First-principles data

Calculations on a Hf atom (bonded to 5 O at 1.90 to 2.14 Å; 5.7 Å into the amorphous HfO2 from the interface) in a stack of amorphous HfO₂/amorphous In₂O₃ heterostructure with PBEsol ΔSCF on HSE06 geometries (remark: atoms' shifts narrowly missed their lab check; one small model of the interface; the frozen core made Hf's shifts 21% too large in test molecules) yield a Hf 4f core-electron binding energy shift (ΔCEBE), with the a-HfO₂ interior average set to zero of -0.23 eV, an initial-state contribution to the Hf 4f core-level shift relative to the mean line inside the amorphous HfO₂ of -0.28 eV and a final-state contribution to the Hf 4f core-level shift relative to the mean line inside the amorphous HfO₂ of 0.05 eV. With PBEsol ΔSCF on r2SCAN geometries, we obtain for substitutional Mg on the Hf site (MgHf) in baddeleyite-type hafnium dioxide (charge 0, atom: Hf with 6 O at 2.04 to 2.20 Å, 3.7 Å from the defect) (remark: such values missed their lab check, which had only other elements; the frozen core may make Hf's shifts 10 to 20% too large) a Hf 4f core-electron binding energy shift (ΔCEBE) relative to the pristine lattice of 0.10 eV. With r2SCAN ΔSCF, we obtain for substitutional F on the O site adjacent to a Zr monovacancy (FO–VZr) in monoclinic ordered Hf₀.₅Zr₀.₅O₂ (space group #7) (polar orthorhombic phase, Hf and Zr in alternate (001) planes, charge -1, on the O site with 2 Hf at 2.04 to 2.13 Å and 1 Zr at 2.17 Å, atom: Hf with 6 O at 2.05 to 2.24 Å and 1 F at 2.13 Å, 2.1 Å from the defect) (remark: such values missed their lab check, which had only other elements; the frozen core may make Hf's shifts 10 to 20% too large) a Hf 4f core-electron binding energy shift (ΔCEBE) relative to the pristine lattice of -0.10 eV, an initial-state contribution to the Hf 4f core-level shift relative to the perfect crystal of -0.14 eV and a final-state contribution to the Hf 4f core-level shift relative to the perfect crystal of 0.04 eV. With LAK ΔSCF on r2SCAN geometries, we obtain for a Hf atom (bonded to 8 O at 2.07 to 2.42 Å; 3.3 Å into the amorphous HfO2 from the electrode's outer plane) in a stack of amorphous HfO2 between TiN(001) electrodes with 5.2 more O per nm² (remark: atoms' shifts narrowly missed their lab check; one small model of the interface; the stack has a lower, rebuilt form; the shift's zero is unsure by a few tenths of an eV; the frozen core made Hf's shifts 21% too large in test molecules) a Hf 4f peak shift toward higher binding energy from the average position in a-HfO₂ at 3 to 5.5 Å from the metal surface of 0.61 eV. Calculations on a Hf atom (bonded to 6 O at 1.99 to 2.63 Å; 2.1 Å from the defect's centre; 2.8 Å into the amorphous HfO2 from the interface) at an O vacancy (charge 0; 1.7 Å into the amorphous HfO2 from the interface) in a stack of amorphous HfO₂/amorphous Al₂O₃ heterostructure with r2SCAN ΔSCF on HSE06 geometries (remark: atoms' shifts narrowly missed their lab check; one small model of the interface; the frozen core made Hf's shifts 21% too large in test molecules) yield a core-level shift (CLS) of Hf 4f from its mean binding energy inside the pristine (defect-free) amorphous HfO₂ of 0.00 eV. Calculations on a Hf atom (bonded to 5 O at 1.95 to 2.15 Å and 1 F at 2.17 Å; bonded to the added F; 1.5 Å into the amorphous HfO2 from the interface) at an O vacancy with added F (charge +1; 0.6 Å into the amorphous In3GaZn2O8 from the interface) in a stack of amorphous HfO₂/amorphous In₃GaZn₂O₈ heterostructure with HSE06 ΔSCF (remark: atoms' shifts narrowly missed their lab check; one small model of the interface; includes a wider rearrangement of the stack; the frozen core made Hf's shifts 21% too large in test molecules) yield a core-level shift (CLS) of Hf 4f from its mean binding energy inside the pristine (defect-free) amorphous HfO₂ of 0.14 eV. With HSE06 ΔSCF, we obtain for a Hf atom (bonded to 7 O at 1.98 to 2.32 Å; 7.1 Å into the amorphous HfSiO4 from the interface) in a stack of Si(001) with an overlayer of HfSiO₄ (remark: atoms' shifts narrowly missed their lab check; one small model of the interface; a final state kept from drawing electrons into an empty level; the frozen core made Hf's shifts 21% too large in test molecules) a Hf 4f core-electron binding energy shift (ΔCEBE), with the a-HfSiO₄ interior average set to zero of -0.02 eV. With HSE06 ΔSCF, we obtain for a Hf atom (bonded to 6 O at 1.98 to 2.43 Å and 1 F at 2.29 Å; bonded to the added F; 2.2 Å into the amorphous HfO2 from the interface) at an O vacancy with added 2 F (charge 0; 0.8 Å into the amorphous HfO2 from the interface) in a stack of amorphous HfO₂/amorphous InGaZnO₄ heterostructure (remark: atoms' shifts narrowly missed their lab check; one small model of the interface; includes a wider rearrangement of the stack; atoms move off their sites; the frozen core made Hf's shifts 21% too large in test molecules) a Hf 4f chemical shift relative to the same atom in the absence of the defect of -0.14 eV. With HSE06 ΔSCF, we obtain for a Hf atom (bonded to 6 O at 2.01 to 2.11 Å; 6.9 Å into the amorphous HfO2 from the interface) in a stack of HfO2 on Si(001) (remark: atoms' shifts narrowly missed their lab check; one small model of the interface; the frozen core made Hf's shifts 21% too large in test molecules) a Hf 4f core-electron binding energy shift (ΔCEBE), with the a-HfO₂ interior average set to zero of -0.46 eV. With HSE06 ΔSCF, we obtain for a Hf atom (bonded to 7 O at 2.06 to 2.27 Å; 5.2 Å into the amorphous HfO2 from the interface) in a stack of HfO2 on GaAs(110) (remark: atoms' shifts narrowly missed their lab check; one small model of the interface; the frozen core made Hf's shifts 21% too large in test molecules) a Hf 4f core-electron binding energy shift (ΔCEBE), with the a-HfO₂ interior average set to zero of 0.17 eV. With r2SCAN ΔSCF on HSE06 geometries, we obtain for a Hf atom (bonded to 5 O at 1.96 to 2.24 Å; 2.1 Å from the defect's centre; 0.6 Å into the amorphous HfO2 from the interface) at an O vacancy with added NH (charge +4; 0.4 Å into the amorphous InGaZn4O7 from the interface) in a stack of amorphous HfO₂/amorphous InGaZn₄O₇ heterostructure (remark: atoms' shifts narrowly missed their lab check; one small model of the interface; includes a wider rearrangement of the stack; atoms move off their sites; the passivant doesn't stay bonded at the defect; the frozen core made Hf's shifts 21% too large in test molecules) a Hf 4f chemical shift relative to the same atom in the absence of the defect of 0.38 eV. Calculations on a Hf atom (bonded to 6 O at 2.04 to 2.30 Å; 0.9 Å into the orthorhombic Hf0.5Zr0.5O2 from the interface) in a stack of o-Hf₀.₅Zr₀.₅O₂(100) on a-SiO₂ with HSE06 ΔSCF (remark: atoms' shifts narrowly missed their lab check; one small model of the interface; the alloy is an ordered stand-in; the frozen core made Hf's shifts 21% too large in test molecules) yield a Hf 4f core-level shift (CLS) from the average BE inside the orthorhombic Hf₀.₅Zr₀.₅O₂ layer of 0.60 eV. With r2SCAN ΔSCF, we obtain for Hf on In's site next to Zn on Ga's site in InGaZnO4 (space group P2/m) (Ga and Zn ordered in rows, charge 0, on the In site with 6 O at 2.17 to 2.23 Å, atom: Hf with 7 O at 2.07 to 2.35 Å, part of the defect) (remark: such values missed their lab check, which had only other elements; the frozen core may make Hf's shifts 10 to 20% too large) a ΔEB(Hf 4f) relative to Hf_Ga (q = +1) of -0.07 eV, an initial-state contribution to the Hf 4f core-level shift relative to substitutional Hf on the Ga site in charge state +1 of 0.00 eV and a final-state component of the Hf 4f CLS (vs. Hf_Ga with q = +1) of -0.07 eV. With PBEsol ΔSCF on r2SCAN geometries, we obtain for a Hf atom (bonded to 5 O at 1.96 to 2.69 Å and 1 Pt at 2.62 Å; 2.5 Å into the monoclinic HfO2(010) from the electrode's outer plane) in a stack of monoclinic HfO2(010) between Pt(111) electrodes (remark: atoms' shifts narrowly missed their lab check; one small model of the interface; the shift's zero is unsure by a few tenths of an eV; the frozen core made Hf's shifts 21% too large in test molecules) a Hf 4f core-electron binding energy shift (ΔCEBE), zeroed at the mean 3 to 5.5 Å from the metal in the monoclinic HfO₂(010) layer of -0.64 eV, a Hf 4f initial-state shift with respect to the average binding energy in monoclinic HfO₂(010) at 3–5.5 Å from the metal of -0.18 eV and a final-state (screening) contribution to the Hf 4f binding energy shift with respect to the average in monoclinic HfO₂(010) at 3–5.5 Å from the metal of -0.46 eV. With PBEsol ΔSCF on HSE06+D3(BJ) geometries, we obtain for a Hf atom (bonded to 5 O at 1.96 to 2.18 Å; 1.6 Å into the amorphous HfO2 from the interface) in a stack of amorphous HfO₂/monolayer WSe₂ stack (remark: atoms' shifts narrowly missed their lab check; one small model of the interface; the frozen core made Hf's shifts 21% too large in test molecules) a Hf 4f core-electron binding energy shift (ΔCEBE), with the a-HfO₂ interior average set to zero of 0.07 eV, an initial-state contribution to the Hf 4f core-level shift relative to the mean line inside the amorphous HfO₂ of 0.19 eV and a final-state contribution to the Hf 4f core-level shift relative to the mean line inside the amorphous HfO₂ of -0.12 eV. With HSE06 ΔSCF, we obtain for a Hf atom (bonded to 7 O at 2.04 to 2.26 Å; 6.3 Å into the monoclinic HfO2 from the interface) in a stack of m-HfO₂(001) on a-SiO₂ (remark: atoms' shifts narrowly missed their lab check; one small model of the interface; the frozen core made Hf's shifts 21% too large in test molecules) a Hf 4f BE shift vs. the mean BE inside m-HfO₂ of 0.00 eV. With PBEsol ΔSCF on HSE06 geometries, we obtain for a Hf atom (bonded to 4 O at 2.03 to 2.25 Å and 1 N at 2.21 Å; 1.1 Å into the amorphous HfO2 from the interface at the N face (000-1) of GaN) in a stack of HfO₂/GaN(0001) (remark: atoms' shifts narrowly missed their lab check; one small model of the interface; the frozen core made Hf's shifts 21% too large in test molecules) a Hf 4f core-electron binding energy shift (ΔCEBE), with the a-HfO₂ interior average set to zero of 0.38 eV, an initial-state contribution to the Hf 4f core-level shift relative to the mean line inside the amorphous HfO₂ of 0.53 eV and a final-state contribution to the Hf 4f core-level shift relative to the mean line inside the amorphous HfO₂ of -0.15 eV. Calculations on a Hf atom (bonded to 6 O at 1.95 to 2.63 Å; 2.8 Å into the amorphous HfO2 from the interface) in a stack of Ge(001) with an overlayer of HfO₂ with PBEsol ΔSCF on HSE06 geometries (remark: atoms' shifts narrowly missed their lab check; one small model of the interface; the frozen core made Hf's shifts 21% too large in test molecules) yield a Hf 4f core-electron binding energy shift (ΔCEBE), with the a-HfO₂ interior average set to zero of -0.22 eV, an initial-state contribution to the Hf 4f core-level shift relative to the mean line inside the amorphous HfO₂ of -0.18 eV and a final-state contribution to the Hf 4f core-level shift relative to the mean line inside the amorphous HfO₂ of -0.04 eV. Calculations on a Hf atom (bonded to 6 O at 2.02 to 2.19 Å and 1 Mo at 3.65 Å; 2.0 Å from the defect's centre; 3.1 Å into the monoclinic HfO2(010) from the electrode's outer plane) at an O vacancy (1.9 Å into the monoclinic HfO2(010) from the electrode's outer plane) in a stack of Mo(110)/m-HfO₂(010)/Mo(110) (+5.6 O/nm²) with PBEsol ΔSCF on r2SCAN geometries (remark: atoms' shifts narrowly missed their lab check; one small model of the interface; a final state screened by an electron from the metal, up to 1 eV under the poorly screened one; the frozen core made Hf's shifts 21% too large in test molecules) yield a Hf 4f chemical shift relative to the same atom in the absence of the defect of -0.05 eV, a Hf 4f core-level shift in the initial-state approximation, with respect to the same atom in the absence of the defect of 0.27 eV and a final-state relaxation contribution to the Hf 4f BE shift vs. the same atom with no defect of -0.32 eV.